Calculated properties

ZnSb2 (space group I41/amd)
functional: r2SCAN
atomic volume: 30.4 Å^3/atom

Ta2NbVIr4Ge4 (space group I-42m, No. 121), (111) face
functional: r2SCAN
remark: may be polar
surface formation energy: 2.40 J/m2

SiO2 (space group I-42d, No. 122)
functional: HSE06
computed bandgap: 7.72 eV
experiment: SiO2 (phase not stated): band gap = 9.0 eV (indirect)

CuInO2 (space group R-3m, No. 166), temperature: 300, mass of: Cu, mass: 16.0
functional: Boltzmann equation in PET-MAD, on a structure that the potential relaxed and DFT didn't, with Cu's mass set to 16
MLIP-BTE ⟨κ_l⟩ at 300 K with one element assigned a different mass: 19.94 W/mK
largest eigenvalue of the κ_l tensor at 300 K (Peierls–Boltzmann equation, machine-learned force field, mass of one species rescaled): 24.27 W/mK
lowest directional κ_L at 300 K from the phonon Boltzmann transport equation using a machine-learning interatomic potential, with one element's mass modified: 17.78 W/mK
lattice thermal conductivity anisotropy ratio κ_max/κ_min at 300 K (BTE, machine-learned potential, one element's mass changed): 1.37
isotopically pure κ_lat at 300 K (orientational average, phonon BTE, machine-learned force field, mass substitution on one element): 20.00 W/mK
MLIP-BTE average phonon linewidth normalized by frequency at 300 K with mass substitution on one element: 1.62 %